Computed values

formula	space group	theory	enthalpy of mixing ΔH_mix from the P2/m end members FeSeS and FeTeS [meV/atom]
Fe2TeSeS2	No. 6	PET-OMat-S (machine-learned potential)	13.16